{"formula": "F-covered monoclinic HfO2(-111), 18.3 F atoms/nm²", "case": "ligand transfer F* + AlCl(CH3)2 → Cl* + AlF(CH3)2, which hands Cl to a top Hf atom (originally bonded to 5 F and 3 O), A = 1.31 nm² per surface cell", "xc": "r2SCAN+rVV10", "remark": "this method missed its lab check on barriers; a lower path may exist; the ligand ends on another atom; the starting site has a lower form; the surface is metastable, as it has a lower form", "effective barrier including desorption, defined as the largest rise from any state to a later state [eV]": 1.59}
{"formula": "SiO2(101) surface in the α-cristobalite phase with a silanol number of 4.9 OH/nm² (single silanols)", "case": "etch step (*O)3TiF + HF(g) + H2O(g) → (*O)2TiF2···*OH + H2O(g) (HF adding across the Ti-O back bond, with H2O as the proton's relay; Ti in place of the reacting Si atom), 1.63 nm² slab model", "xc": "rev-vdW-DF2//r2SCAN+rVV10", "remark": "r2SCAN+rVV10 missed its lab check on barriers; a better way to the gas may need less; a lower adsorbed state, with the proton already passed, may exist", "overall reaction barrier, taken as the greatest climb from any state to a later one on the energy profile including desorption [eV]": 0.89}
{"formula": "outward migration of atomic hydrogen at the silicon-terminated (111) surface of CoSi2", "case": "2.0 H atoms/nm², from the most stable subsurface site within 2.58 Å of the surface to the most stable surface site", "xc": "BEEF-vdW on rescaled rev-vdW-DF2 geometries", "remark": "not checked against measurements; the thin clean slab is slightly more stable with its upper planes slid", "overall activation barrier Ea (not ZPE-corrected) [eV]": 0.13}
{"formula": "Cl-terminated Si(001)-(2×1)", "case": "reaction P(SiH3)3(g) + Cl* → P(SiH3)2* + SiH3Cl(g) (exchange with a surface group; the two bonds swap partners) at a surface Ge atom next to Si, lateral cell area of 2.36 nm²", "xc": "ωB97M-V//r2SCAN+rVV10 with a CCSD(T) cluster correction", "remark": "not checked against measurements; includes a rearrangement after desorption", "energetic span of the reaction path, desorption included (largest rise from any state to a later one) [eV]": 0.89}
{"formula": "inward hopping of C atoms at the stepped (211) facet of Ir", "case": "1.4 C/nm², most stable surface site → most stable subsurface site within the top 2.15 Å", "xc": "BEEF-vdW on rescaled rev-vdW-DF2 geometries", "overall activation barrier Ea (not ZPE-corrected) [eV]": 1.12}
{"formula": "Rh(111) with 4.0 F per nm² on its terrace", "case": "etch step *RhF + *F → RhF2(g) (the Rh is an adatom, and takes F from the terrace), 0.99 nm² cell", "xc": "rev-vdW-DF2//r2SCAN+rVV10", "remark": "not checked against measurements; its electronic state is in doubt; r2SCAN+rVV10's magnetism here may be an artefact; the open-shell product is less sure; the saddle may be that of another motion", "effective barrier including desorption, defined as the largest rise from any state to a later state [eV]": 3.20}
{"formula": "Si(100)-(2×1) slab fully F-capped at the dimers, one F per dimer atom", "case": "etch step (*Si)GeF3 + F(g) → *Si• + GeF4(g) (F• breaking the last Ge-Si back bond, from the Ge side; once the site has reacted with 2 F2; Ge in place of the reacting Si atom), A = 1.18 nm² per surface cell", "xc": "HSE06-D3(BJ)//r2SCAN+rVV10 with a ωB97M-V cluster correction", "remark": "r2SCAN+rVV10 missed its lab check on barriers; its electronic state is in doubt; no saddle was found; semilocal DFT tends to lower or remove radicals' barriers", "effective barrier including desorption, defined as the largest rise from any state to a later state [eV]": 0.45}
{"formula": "inward migration of B at the C54-TiSi2(111) surface with Si termination", "case": "axes a < b < c, 1.5 B atoms/nm², from its most stable site on the surface to that up to 2.15 Å deep", "xc": "rev-vdW-DF2", "remark": "not checked against measurements; the clean surface is partly reconstructed", "overall activation barrier Ea (not ZPE-corrected) [eV]": 0.86, "ZPE correction to Ea [eV]": -0.03, "pre-exp. factor (300 °C) [s⁻¹]": 7.7e+12}
{"formula": "B in-diffusion at Al/Ni-terminated NiAl(110)", "case": "boron at 1.4 atoms per nm², moving from its lowest energy minimum at depths up to 2.15 Å to its lowest at depths of 2.15 to 4.3 Å", "xc": "rev-vdW-DF2", "remark": "not checked against measurements", "overall activation barrier Ea (not ZPE-corrected) [eV]": 1.02, "ZPE correction to Ea [eV]": -0.01, "pre-exp. factor (300 °C) [s⁻¹]": 7.2e+12}
{"formula": "InF3(01-12)", "case": "ligand transfer F* + Hhfac → hfac* + HF, which hands hfac to a top In atom (originally bonded to 6 F), 1.17 nm² cell", "xc": "RPBE//r2SCAN+rVV10", "remark": "r2SCAN+rVV10 missed its lab check on barriers; the product has a lower form", "effective barrier including desorption, defined as the largest rise from any state to a later state [eV]": 1.29}
{"formula": "Ta(110) with its terrace covered by 0.8 Cl per nm²", "case": "etch step *TaCl3 + *Cl → TaCl4(g) (the Ta is an adatom, and takes Cl from the terrace), A = 1.23 nm² per surface cell", "xc": "rev-vdW-DF2//r2SCAN+rVV10", "remark": "not checked against measurements; a higher saddle may lie on the way; the open-shell product is less sure", "effective barrier including desorption, defined as the largest rise from any state to a later state [eV]": 5.18}
{"formula": "inward transport of atomic carbon at the TaSi2 (10-12) facet terminated by silicon", "case": "1.0 C/nm², most stable surface site → most stable subsurface site within the top 2.15 Å", "xc": "RPBE on rescaled rev-vdW-DF2 geometries", "remark": "not checked against measurements", "overall activation barrier Ea (not ZPE-corrected) [eV]": 1.00}